PbRbBr2Cl (space group I4/mcm) / r2SCAN+rVV10 / number of 4p electrons per rubidium atom in filled states: 6.0 / VBM-referenced center of mass of the occupied Rb 4p partial DOS: -10.66 eV / number of 6s electrons per lead atom in filled states: 2.0 / VBM-referenced center of mass of the occupied Pb 6s partial DOS: -6.97 eV / number of 6p electrons per lead atom in filled states: 1.4 / number of 4p electrons per bromine atom in filled states: 5.5
InPt9Cr2 (space group P4/mmm) / DFT-r2SCAN / number of 3d electrons per chromium atom in filled states: 4.9 / band center ε_3d − EF of occupied Cr states: -2.09 eV / number of 5d electrons per platinum atom in filled states: 9.0 / band center ε_5d − EF of occupied Pt states: -3.51 eV / number of 5s electrons per indium atom in filled states: 1.2 / band center ε_5s − EF of occupied In states: -6.66 eV